First-principles data

ZrNi4Ag [F-43m], +2.4% biaxial strain in the (001) plane by HSE06 → density of states within about 0.2 eV of the Fermi level 0.404 states/eV per atom
In₆N₂AsPSb₂ [Cm, monoclinic] by PBEsol → density 5.933 g/cm³, mean distance to the nearest neighbour 2.419 Å, lattice constant a 22.09 Å, lattice constant b 4.065 Å, lattice constant c 7.003 Å, β of the conventional cell 108.3 °
K2HgSiSe4 [I-42m] by HSE06 → volume 28.1 Å³/atom
rutile vanadium dioxide by HSE06 → net magnetic moment 0.33 μB/atom
InS [Fm-3m] by HSE06+D3(BJ) → density of states within about 0.2 eV of the Fermi level 0.418 states/eV per atom, mean Fermi velocity 8.913 10⁵ m/s
PdO2 [R-3m] by LDA+U (remark: doubtful: it relaxed to a cell whose proportions differ from the given one's by over 8%) → bulk modulus 106 GPa
ScLu₂AlO₆ [C2/m, monoclinic] by MACE-MPA-0 (machine-learned potential) → volume 11.3 Å³/atom
ordered Cs₀.₅K₀.₅NbO₃ [R3m, rhombohedral] by optPBE-vdW (remark: doubtful: the cell and its end members may not have kept one structure) → energy of mixing from KNbO3 and CsNbO3 in the R3m structure 25.76 meV/atom
WMo₂O₈ [P-3m1, trigonal], +1.5% (0001) biaxial strain by PBEsol+DMFT → largest lasting moment of a d shell in the paramagnet 0.090 μB, largest instantaneous moment of a d shell 1.592 μB, mass enhancement of the quasiparticles 1.070
HfSn₃SSe₇ [P3m1, trigonal], -2.4% (0001) biaxial strain by B3LYP → theoretical band gap 1.32 eV
ordered Fe₄CoSn₀.₅Ge₀.₅ [I4/mmm, tetragonal] by r²SCAN → density 8.307 g/cm³, mean distance to the nearest neighbour 2.521 Å, lattice constant a 4.275 Å, lattice constant c 16.54 Å, mean distance from the Ge site to its 14 nearest neighbours 2.750 Å
Ba₂PSbO₆ [Fm-3m, cubic] by r²SCAN → hole mass (harmonic mean over directions) 0.890 m_e, shear modulus (Hill average) 76.82 GPa, Young's modulus (Hill average) 197.9 GPa, Poisson's ratio (Hill average) 0.288, longitudinal speed of sound in a polycrystal 6.249 km/s
Sr₂TlTaO₆ [Fm-3m, cubic] by r²SCAN → lowest optical phonon at the zone centre (negative if imaginary) -191.6 cm⁻¹, mean electronic relative permittivity 4.472, long-wavelength refractive index (mean over directions) 2.115, birefringence (extraordinary less ordinary index) 0.000
Ti₃MnFe₂ [P4/mmm, tetragonal], at 8 GPa by LDA → net magnetic moment 0.00 μB/atom
Al4Sb3As [R-3m], at 1.5 GPa by HSE06 → theoretical band gap 0.00 eV
SrLa₂AlO [P4/mmm, tetragonal] by r2SCAN+D4 → volume 25.9 Å³/atom
Ca₂SF₂ [P-3m1, trigonal] by r²SCAN → lowest optical phonon at the zone centre (negative if imaginary) 158.1 cm⁻¹, mean electronic relative permittivity 3.174, long-wavelength refractive index (mean over directions) 1.781, birefringence (extraordinary less ordinary index) -0.081
Pt3Cu2 [R-3m], at 12 GPa by r²SCAN → volume 13.3 Å³/atom
LiCuInAlTeS3 [P1] by r²SCAN → mean electron effective mass 0.27 m_e
SiGeN₂O [P1, triclinic] by r2SCAN+D3(BJ)-ATM → static dielectric constant 7.0
HfZrSe3Te [P3m1], -1.5% uniaxial strain along [1-100] by r2SCAN+D3(BJ) → theoretical band gap 0.00 eV
In₂B₅N₆P [R3m, rhombohedral], using the Ga₂B₅N₆P cell parameters by r²SCAN (remark: without LO-TO splitting) → highest zone-center phonon frequency 1424 cm-1
Sc2InN3 [Cmcm] by PET-OMat-S (machine-learned potential) → formation energy -1.19 eV/atom
PdAlSn [F-43m] by r2SCAN+D3(BJ)-ATM → density of states within about 0.2 eV of the Fermi level 0.301 states/eV per atom, mean Fermi velocity 11.14 10⁵ m/s
As2Te2Se [P21/m] by r²SCAN → formation energy 0.04 eV/atom
Cu₂SiO₄ [I-42d, tetragonal], -0.8% (001) biaxial strain by PBEsol → lowest optical phonon at the zone centre (negative if imaginary) 96.94 cm⁻¹
MgLuNO [Pmma, orthorhombic] by HSE06 → theoretical smallest direct gap 2.462 eV, hole mass (harmonic mean over directions) 0.481 m_e, shear modulus (Hill average) 58.93 GPa, Young's modulus (Hill average) 154.5 GPa, Poisson's ratio (Hill average) 0.311, longitudinal speed of sound in a polycrystal 5.551 km/s
Sr₂GeS₄ [P2₁/m, monoclinic] by PBEsol → formation energy -1.46 eV/atom
ordered Ba₀.₇₅Sr₀.₂₅O [Cmmm, orthorhombic] by optB88-vdW → formation energy -3.11 eV/atom
ordered In₀.₆Al₀.₄P₀.₄As₀.₆ [R3m, rhombohedral] by LDA (remark: doubtful: it includes the strain energy of another functional's geometry) → formation energy -0.30 eV/atom
ordered LaRuSi₀.₂₅Ge₀.₇₅ [I4mm, tetragonal] by PBEsol → longitudinal speed of sound in a polycrystal 4.089 km/s, transverse speed of sound in a polycrystal 2.226 km/s, elastic Debye temperature 266.9 K
SnIn₄Se₇ [P-3m1, trigonal] by r2SCAN+rVV10 → lowest optical phonon at the zone centre (negative if imaginary) -62.74 cm⁻¹